Calculated properties

Cr2NiSe4 (Fd-3m, cubic); PBE (remark: doubtful); a-axis lattice constant 10.30 Å; mass density 5.817 g/cc; average nearest-neighbor distance ⟨dNN⟩ 2.384 Å; minimum first-shell coordination distance d_min of Ni 2.331 Å; longest Ni–X distance (X = first-shell neighbor) 2.331 Å
cristobalite-type AsBO4 (I-4, tetragonal), biaxial ε∥ = +1.5%, (110) plane; PBEsol; strain-induced change in total energy 1.643 meV atom⁻¹; mean biaxial stress (tension positive) 1.817 GPa
Mo3S6Se2W (Pm, monoclinic), [010] axis strained uniaxially by -1%; r²SCAN+D3(BJ); directionally averaged hole effective mass (harmonic mean) 0.776 m₀; strain-induced change in total energy 1.341 meV atom⁻¹; uniaxial stress (+ tensile, − compressive) -2.203 GPa
RuRhCo2Al4 (Pmm2), +0.5% uniaxial strain along [001]; PBEsol; a-axis lattice constant 2.923 Å; lattice parameter b 4.092 Å; unit cell dimension c 16.44 Å; mass density 7.258 g/cc; average nearest-neighbor distance ⟨dNN⟩ 2.480 Å; minimum first-shell coordination distance d_min of Co 2.425 Å
Cd2Mg2SeTe3 (Fmm2, orthorhombic), biaxial ε∥ = +0.8%, (001) plane; PET-OMAD-S+D3(BJ) (machine-learned potential); mean atomic volume 30.9 Å^3/atom
AlBiCo2 (P21, monoclinic), [010] axis strained uniaxially by -0.5%; PBE; a-axis lattice constant 4.913 Å; lattice parameter b 4.939 Å; unit cell dimension c 4.995 Å; mass density 9.697 g/cc; average nearest-neighbor distance ⟨dNN⟩ 2.481 Å; minimum first-shell coordination distance d_min of Al 2.406 Å
N8Nb3Ti4Zr (R3m, rhombohedral), at 10 GPa; LDA; mean atomic volume 9.6 Å^3/atom
MoS2Se2W (P3m1, trigonal), [11-20] axis strained uniaxially by +1%; PBE+D3(BJ); mean atomic volume 18.6 Å^3/atom
In2Sb2S3Te2Se, sheet, on the lattice of Bi2Sb2S3Te2Se; PBEsol; directionally averaged hole effective mass (harmonic mean) 0.284 m₀
Ag3Sn (P-6m2); r2SCAN (remark: doubtful); DOS near EF (about ±0.2 eV) 0.290 states/eV per atom; mean carrier speed at the Fermi energy 11.21 10⁵ m/s
GePb3Sn2 (P3m1, trigonal); r2SCAN; mass density 7.097 g/cc; average nearest-neighbor distance ⟨dNN⟩ 2.812 Å; a-axis lattice constant 4.657 Å; unit cell dimension c 11.61 Å; average nearest-neighbor distance at the 4-coordinate Pb site 2.923 Å
AsMn (P63/mmc, hexagonal), wurtzite starting geometry; PET-OMat-S (machine-learned potential) (remark: not the ground state); E_form -0.03 eV per atom; vs measured: formation enthalpy -57.7 kJ/mol (NiAs type, 298 K)
CdS2Te2Zn3 (Cmm2, orthorhombic); Stillinger-Weber (force field); mean atomic volume 25.3 Å^3/atom
Al2GaInO6 (R3, rhombohedral), biaxial ε∥ = -2.4%, (10-10) plane; PBEsol; strain-induced change in total energy 14.14 meV atom⁻¹; mean biaxial stress (tension positive) -9.414 GPa
L12 CdPt3, keeping the Pt3Zn lattice; PBEsol; calculated band gap 0.00 eV
In4Ga3AlN8 (P3m1); GFN1-xTB (tight binding); arithmetic mean of the Voigt and Reuss shear moduli 36.44 GPa; VRH Young's modulus 95.92 GPa; c11 134.2 GPa; c12 59.61 GPa; c13 57.03 GPa; c33 170.7 GPa